Simulation summary

Q: What does rev-vdW-DF2 give for *CH3CH(CH2)OH → *CH3CH(CH)OH + *H over Rh(111)?
A: The transition-state C–H bond length for the bond being broken is 1.57 Å, the transition-state imaginary-mode wavenumber with immobile slab atoms, sign dropped is 759 cm^-1, the q_ads(TS), net Bader charge is -0.14 e and the ZPE correction to Ea,fwd is -0.14 eV.

Q: What does rev-vdW-DF2 give for the reaction Mo(N(CH3)2)2* → Mo(CH3NCH2)(N(CH3)2)* + H* on Mo(111)?
A: The transition-state C–H bond length for the bond being broken is 1.57 Å, the transition-state imaginary-mode wavenumber with immobile slab atoms, sign dropped is 897 cm^-1, the q_ads(TS), net Bader charge is -0.62 e and the ZPE correction to Ea,fwd is -0.16 eV.

Q: What does rev-vdW-DF2 give for the reaction CHCC* → CCC* + H* on Ru(10-15)?
A: The transition-state C–H bond length for the bond being broken is 1.57 Å, the transition-state imaginary-mode wavenumber with immobile slab atoms, sign dropped is 831 cm^-1, the q_ads(TS), net Bader charge is -1.10 e and the ZPE correction to Ea,fwd is -0.15 eV.

Q: What does rev-vdW-DF2 give for *CH3OH → *CH2OH + *H over Ir(111)?
A: The transition-state C–H bond length for the bond being broken is 1.53 Å, the transition-state imaginary-mode wavenumber with immobile slab atoms, sign dropped is 759 cm^-1, the q_ads(TS), net Bader charge is 0.14 e and the ZPE correction to Ea,fwd is -0.16 eV.

Q: What does rev-vdW-DF2 give for the reaction CH3CH(CH3)NC(CH3)(O)NCH(CH3)CH3* → CH3CH(CH3)NC(CH3)(O)NC(CH3)CH3* + H* on Co(0001)?
A: The transition-state C–H bond length for the bond being broken is 1.46 Å, the transition-state imaginary-mode wavenumber with immobile slab atoms, sign dropped is 778 cm^-1, the q_ads(TS), net Bader charge is -1.44 e and the ZPE correction to Ea,fwd is -0.17 eV.